{"compound": "reaction Pt(MeCp)(CH3)2* → Pt(CH3)2* + (MeCp)* on Pt(111)", "method": "optB88-vdW//rev-vdW-DF2", "remark": "this method puts whole depositions too far uphill", "reaction energy relative to isolated adsorbed species, without coadsorbate interactions [eV]": -0.31}